First-principles data

At the r2SCAN+rVV10 level, the reaction hexyne → C6H9* + H* (by C-H scission, on the surface's metal atoms; hexyne = 3-hexyne) on clean TiN (100) facet (1.16 nm² surface unit cell) (remark: this method missed its lab check on barriers) shows an Ea from the adsorbed state of 1.34 eV and a ΔE‡ relative to the separated reactants of 0.21 eV.
According to rev-vdW-DF2//r2SCAN+rVV10, the reaction Hf(NEtMe)4 → C12H31HfN4* + H* (by C-H scission; Hf(NEtMe)4 = tetrakis(ethylmethylamido)hafnium) on bare platinum(111) (1.07 nm² surface unit cell) (remark: r2SCAN+rVV10 missed its lab check on barriers; crowded by its periodic images; its electronic state is in doubt) has an Ea from the adsorbed state of 0.70 eV and a ΔE‡ relative to the separated reactants of -2.70 eV.
According to rev-vdW-DF2//r2SCAN+rVV10, the reaction O-H* + WF6 → O-WF5* + HF on native copper oxide modeled as Cu2O(100) with 5.6 bridging OH nm⁻² (1.43 nm² surface unit cell) (remark: r2SCAN+rVV10 missed its lab check on barriers) has an Ea from the adsorbed state of 0.59 eV and a ΔE‡ relative to the separated reactants of 0.13 eV.
At the RPBE//r2SCAN+rVV10 level, the etch step ClF3(g) → ClF2 (near the surface, with no covalent bond to it) + F (on 1 S), where the ClF2 is held as an anion (ClF3 breaking its Cl-F bond) on monolayer WS2 (1.39 nm² cell) (remark: not checked against measurements) shows an energy barrier from the adsorbed reactants to the transition state of 0.17 eV, a saddle-point energy relative to the separated-reactant asymptote of 0.24 eV, a reverse activation barrier of -0.10 eV and a ΔE‡_overall (maximum of Ej − Ei with state j after state i) of 0.34 eV.
According to optB88-vdW//r2SCAN+rVV10, the reaction OctPO3H2 → C8H18O3P* + H* (by O-H scission; OctPO3H2 = octylphosphonic acid) on bare ruthenium(0001) (1.57 nm² surface unit cell) (remark: r2SCAN+rVV10 missed its lab check on barriers; crowded by its periodic images) has an Ea from the adsorbed state of 0.36 eV and a ΔE‡ relative to the separated reactants of -1.70 eV.
At the rev-vdW-DF2 on r2SCAN+rVV10 geometries level, the reaction Si-Si + HF → Si-F + H-Si of one molecule with one Si-Si bond in amorphous SiO_x (x = 1.75) in a supercell of composition Si40O70 (at the bond with the most stable TS found) (remark: barely checked against measurements; the glass is a bond-switching model; probably about 0.2 eV too low, to judge by coupled cluster on molecules; a higher saddle may lie on the way) shows a ΔE‡ relative to the molecule's lowest minimum beside the bond of 1.50 eV.
At the ωB97M-V//r2SCAN+rVV10 level, the reaction OH* + PhSH → SPh* + H2O (PhSH = benzenethiol) on a-HfO2 (6.7 OH/nm²) (1.19 nm² surface unit cell) (remark: r2SCAN+rVV10 missed its lab check on barriers; an approximate top, which may be no true saddle; one patch of a glass that a learned potential made) shows an Ea from the adsorbed state of 0.21 eV and a ΔE‡ relative to the separated reactants of -0.89 eV.
At the optB88-vdW//r2SCAN+rVV10 level, the reaction O-H* + PCl3 → O-PCl2* + HCl on a-Al2O3 (7.2 OH/nm²) (1.11 nm² surface unit cell) (remark: r2SCAN+rVV10 missed its lab check on barriers; a lower path may exist; includes a surface proton's move; one patch of a glass that a learned potential made; other bonds change too; the slab has a lower form) shows an Ea from the adsorbed state of 0.80 eV.
According to RPBE//r2SCAN+rVV10, the etch step (*Si)GeCl3 → *SiCl + GeCl2(g) (GeCl2 leaving; once the site has reacted with 2 Cl2) on Si0.5Ge0.5(100)-(2×1) surface, each dimer atom capped by one Cl (four-coordinate germanium site, initial bond distances 2.17, 2.17 and 2.17 Å to chlorine and 2.52 Å to silicon, 1.22 nm² cell) (remark: r2SCAN+rVV10 missed its lab check on barriers; includes the strain of a crowded layer; one random arrangement of the alloy) has a barrier height above an intermediate of -0.05 eV, a reverse reaction barrier with the products still adsorbed of 1.03 eV and an effective barrier including desorption, defined as the largest rise from any state to a later state of 0.00 eV.
At the ωB97M-V//r2SCAN+rVV10 level, the reaction O-H* + O-Hf(C5H5)(NMe2)2* → (O)2Hf(C5H5)(NMe2)* + HNMe2 (later ligand exchange; following O-H* + HfCp(NMe2)3 → O-Hf(C5H5)(NMe2)2* + HNMe2; the grafted Hf is bonded to two O of the surface) on hydroxylated m-ZrO2(-111) with 4.5 bridging OH groups per nm² (surface cell area 1.33 nm²) (remark: r2SCAN+rVV10 missed its lab check on barriers) shows an energy barrier of 0.49 eV, a reverse activation barrier measured from the adsorbed final state of 0.52 eV and an energetic span of the reaction path, desorption included (largest rise from any state to a later one) of 0.58 eV.
According to RPBE//r2SCAN+rVV10, the etch step (*Si)2(*SiH)SiH + H2O2(g) → (*Si)2SiH(OH) + *SiH(OH) (H2O2 breaking the Si-Si dimer bond) on Si(100)-(2×1), with one H on each dimer atom (1.18 nm² cell) (remark: r2SCAN+rVV10 missed its lab check on barriers; a higher saddle may lie on the way; a lower path may exist; other bonds change too; the etchant has already bound at the start; the saddle may be that of another motion) has a barrier height above an intermediate of 1.78 eV and a saddle-point energy relative to the separated reactants of 0.99 eV.
According to RPBE//r2SCAN+rVV10, the etch step (*O)SiF3 + H2O(g) → *OH + SiF3(OH)(g) (H2O breaking the last Si-O back bond; once the site has reacted with 2 HF) on a-SiO2 with 4.1 OH/nm² (four-coordinate silicon site, initial bond distances 1.57, 1.57 and 1.57 Å to fluorine and 1.59 Å to oxygen, 1.45 nm² cell) (remark: r2SCAN+rVV10 missed its lab check on barriers; one patch of a glass that a learned potential made; one site of one small amorphous model; the surface is metastable, as it has a lower form) has an intrinsic activation energy (relative to the adsorbed reactant) of 1.70 eV, a saddle-point energy relative to the separated reactants of 1.23 eV and a reverse reaction barrier with the products still adsorbed of 1.36 eV.
According to rev-vdW-DF2//r2SCAN+rVV10, the reaction N-H* + Ru(EtCp)(dmpd) → N-Ru(dmpd)* + EtCpH (Ru(EtCp)(dmpd) = (2,4-dimethylpentadienyl)(ethylcyclopentadienyl)ruthenium) at a full inhibitor layer of acetylacetone (enol) (bound by Hacac + NH2* → C5H7O2* + NH3; 3.4 per nm²), less one molecule per cell, on amorphous Si3N4 with 4.3 NH2 and 4.3 NH per 100 Å² of surface (1.16 nm² surface unit cell) (remark: not checked against measurements; a spectator ligand has slipped on or left its metal; crowded by its periodic images; its edge-sharing tetrahedra may be unusually reactive; one patch of a glass that a learned potential made; the slab has a lower form) has an Ea from the adsorbed state of 3.50 eV.
According to HSE06-D3(BJ)//r2SCAN+rVV10, the reaction H2(g) + Cl* → H* + HCl(g) (exchange with a surface group; the two bonds swap partners) at a surface Ge atom on Ge(110) surface with Cl termination (surface cell area 1.36 nm²) (remark: not checked against measurements; a higher saddle may lie on the way; includes the strain of a crowded layer) has an activation barrier from the adsorbed state of 1.80 eV, a ΔETS with reactants at infinite separation as reference of 1.79 eV and a reverse activation barrier measured from the adsorbed final state of 1.84 eV.
According to rev-vdW-DF2 on r2SCAN+rVV10 geometries, the reaction Hf-O + H2 → Hf-H + H-O of one molecule with one Hf-O bond in amorphous-phase HfSiO4 (at the bond with the most stable TS found) (remark: barely checked against measurements; a learned potential made the glass; probably about 0.2 eV too low, to judge by coupled cluster on molecules; the search is unsure in glasses with a metal; the attacked bond doesn't fully break) has a ΔE‡ relative to the molecule's lowest minimum beside the bond of 1.00 eV.
According to rev-vdW-DF2//r2SCAN+rVV10, the reaction O-H* + HfCl4 → O-HfCl3* + HCl on disordered RuO2 layer on Ru(0001), with 3.8 OH per nm² (a model of ruthenium's native oxide) (1.57 nm² cell) (remark: r2SCAN+rVV10 missed its lab check on barriers; a structure isn't fully relaxed; includes a change of the surface's moments; its electronic state is in doubt; one patch of a glass that a learned potential made) has an Ea from the adsorbed state of 0.98 eV.
At the RPBE//r2SCAN+rVV10 level, the reaction W(CO)6 → W(CO)5* + CO* on bare tungsten(110) (1.13 nm² surface unit cell) (remark: r2SCAN+rVV10 missed its lab check on barriers; a lower path may exist; other bonds change too; the adsorbed molecule has a nearly broken bond) shows an Ea from the adsorbed state of 0.19 eV.
According to rev-vdW-DF2//r2SCAN+rVV10, the reaction Mo(NMe2)4 → Mo(NMe2)3* + NMe2* (Mo(NMe2)4 = tetrakis(dimethylamido)molybdenum) at a full inhibitor layer of aniline (bound by aniline → C6H6N* + ½ H2; 2.6 per nm²), less one molecule per cell, on bare Mo(110) (1.54 nm² cell) (remark: not checked against measurements; an unconfirmed saddle; its electronic state is in doubt) has an Ea from the adsorbed state of 1.27 eV.
According to rev-vdW-DF2//r2SCAN+rVV10, the reaction 2 P (top layer) → P2(g) + a dimer vacancy (desorption of a group V dimer) at the two atoms of one dimer (bare P and bare P) on clean Si(001)-2×1, strained by +3.0% in its plane, with its top layer of P (surface cell area 2.51 nm²) (remark: not checked against measurements; for the first to leave a perfect terrace; no saddle was found) has an energy barrier of 5.18 eV.
According to rev-vdW-DF2//r2SCAN+rVV10, the reaction O-InMe2* + H2O → O-InMe(OH)* + CH4 (co-reactant's ligand exchange; following O-H* + InMe3 → O-InMe2* + CH4; the grafted In is bonded to one O and one OH of the surface) on hydroxylated rutile SnO2(110), with 4.7 terminal OH and 4.7 bridging OH per nm² (1.29 nm² cell) (remark: r2SCAN+rVV10 missed its lab check on barriers; a lower path may exist; sensitive to the slab's thickness) has an activation barrier from the adsorbed state of 1.16 eV, a ΔETS with reactants at infinite separation as reference of 0.45 eV and a reverse activation barrier measured from the adsorbed final state of 1.51 eV.
According to RPBE//r2SCAN+rVV10, the reaction Zn(C2H5)2(g) → ZnC2H5* + C2H5* (dissociative adsorption; ZnC2H5 goes to the P atom and C2H5 to the In atom) at two bonded surface atoms (bare In and bare P) on adsorbate-free InP(111)A in its (2×2) phase (surface cell area 1.80 nm²) (remark: r2SCAN+rVV10 missed its lab check on barriers) has an activation barrier from the adsorbed state of 0.25 eV, a ΔETS with reactants at infinite separation as reference of 0.64 eV, a barrier for the reverse reaction of 1.45 eV and an overall barrier height, largest energy difference between any state and a later, higher one of 0.64 eV.
At the RPBE//r2SCAN+rVV10 level, the reaction In (adatom) + Ga (top layer) → In (top layer) + Ga (adatom) (an adatom's exchange into the top layer) on adsorbate-free GaSb(110) (surface cell area 1.58 nm²) (remark: not checked against measurements) shows an energy barrier of 0.92 eV and a barrier for the reverse reaction of 0.59 eV.
At the r2SCAN+rVV10 level, the reaction CH3* → CH2* + H* (decomposition of an adsorbed fragment; the group's H moves to a surface C atom that is two bonds from its site) at two neighbouring atoms of a step's edge (C-CH3 and bare C) on 4H-SiC(0001) with bilayer-height steps and H termination away from the reaction site (surface cell area 2.62 nm²) (remark: this method missed its lab check on barriers) shows an energy barrier of 1.32 eV and a barrier for the reverse reaction of 1.60 eV.
At the r2SCAN+rVV10 level, the ligand transfer F* + AlCl(CH3)2 → Cl* + AlF(CH3)2, which hands Cl to a top Al atom (originally bonded to 4 F and 2 O) on amorphous AlOF (1.39 nm² cell) (remark: this method missed its lab check on barriers; a higher saddle may lie on the way; a lower path may exist; one site of one small amorphous model; the barrier may be largely the molecule's release from another site; the starting site has a lower form) shows an intrinsic activation energy (relative to the adsorbed reactant) of 1.73 eV, a saddle-point energy relative to the separated reactants of 0.01 eV, a reverse reaction barrier with the products still adsorbed of 2.00 eV and an effective barrier including desorption, defined as the largest rise from any state to a later state of 2.23 eV.